{"formula": "interstitial C near the interface of SiO2 on 4H-SiC(11-20)", "case": "6.3 Å into the 4H-SiC from interface 2, bonded to 1 C + 2 Si at charge +2, bonded to 1 C + 3 Si at charge -2", "xc": "HSE06 hybrid DFT", "remark": "one site in one model; this method missed its lab check", "effective correlation energy U_eff at charge state +1 [eV]": 0.70, "effective correlation energy U_eff at charge state 0 [eV]": 0.74, "effective correlation energy U_eff at charge state -1 [eV]": 0.45}